## tetragonal Pd5TlAs (space group P4/mmm), neutral point defect V_Tl, supercell size: 28 atoms, reference: pure elements
PET-MAD-S 1.6 (machine-learned potential) results
defect formation energy: 2.5 eV

## (110) tetragonal Ti2AuCu surface (space group P4mm), slab thickness = 9.0 Å
PBE results
D(E) averaged from about 0.2 eV below to about 0.2 eV above E_F: 0.837 states/eV per atom

## rhombohedral scandium orthoaluminate (space group R-3)
r2SCAN results
electron effective mass: 2.62 mₑ

## BiI3-type iron trichloride, nanosheet, 1 ML
optB88-vdW results
remark: not the ground state
EA: 7.0 eV

## rhombohedral InBP2 (space group R3m)
PET-OMat-S (machine-learned potential) results
arithmetic mean of the Voigt and Reuss shear moduli: 44.03 GPa
Hill-averaged Young's modulus: 111.7 GPa
elastic tensor component C11: 114.5 GPa
elastic tensor component C12: 38.39 GPa
elastic tensor component C13: 61.16 GPa
elastic tensor component C33: 217.8 GPa

## orthorhombic Ni2AlAs (space group Pmn2_1)
LDA results
D(E_F): 0.308 states/eV per atom

## cubic K4BrCl3 (space group Pm-3m)
r2SCAN results
relative permittivity ε_r (electronic contribution, averaged over directions): 2.296
static refractive index n(0) averaged over directions: 1.515
Δn (n_e − n_o): 0.000

## AlBN2, sheet
PBE results
ionisation energy: 5.3 eV